Calculated properties

Mg$_{2}$Zn$_{9}$GeF$_{24}$ (C2/m) was studied in derived from HSE06, and from the study of self-trapping (r2SCAN, with the carrier's self-interaction removed), with any spin-orbit correction, where its calculated band gap (including any spin-orbit correction) minus the self-trapped hole level depth equals 1.44 eV.
RbGa$_{4}$O(OH)$_{3}$F$_{8}$ (P1) was studied in derived from HSE06, and from the study of self-trapping (r2SCAN, with the carrier's self-interaction removed), with any spin-orbit correction, where its calculated band gap (including any spin-orbit correction) minus the self-trapped hole level depth equals 1.78 eV.
Mg$_{4}$S$_{5}$Cl$_{6}$ (P$\bar{1}$) was studied in derived from HSE06, and from the study of self-trapping (r2SCAN+rVV10, with the carrier's self-interaction removed), with any spin-orbit correction, where its calculated band gap (including any spin-orbit correction) minus the self-trapped hole level depth equals 2.43 eV.
Sr4Ga6O12(O2) (R3) was studied in derived from HSE06, and from the study of self-trapping (r2SCAN, with the carrier's self-interaction removed), with any spin-orbit correction, where its calculated band gap (including any spin-orbit correction) minus the self-trapped hole level depth equals 0.89 eV.
TlDy$_{15}$O$_{23}$(O$_{2}$) (P1) was studied in derived from HSE06, and from the study of self-trapping (r2SCAN, with the carrier's self-interaction removed), with any spin-orbit correction (remark: 4f levels left out), where its calculated band gap (including any spin-orbit correction) minus the self-trapped hole level depth equals 1.60 eV.
Within derived from HSE06, and from the study of self-trapping (r2SCAN+rVV10, with the carrier's self-interaction removed), with any spin-orbit correction, phosphorus trichloride (PCl$_{3}$) (Pnma) is found to have a calculated band gap (including any spin-orbit correction) minus the self-trapped hole level depth of 3.50 eV.
Mg7HfSn7GeF48 (R3) was studied in derived from HSE06, and from the study of self-trapping (r2SCAN, with the carrier's self-interaction removed), with any spin-orbit correction, where its calculated band gap (including any spin-orbit correction) minus the self-trapped hole level depth equals 1.61 eV.
Na12Nb4O15(O2) (Cm) was studied in derived from HSE06, and from the study of self-trapping (r2SCAN, with the carrier's self-interaction removed), with any spin-orbit correction, where its calculated band gap (including any spin-orbit correction) minus the self-trapped hole level depth equals 2.09 eV.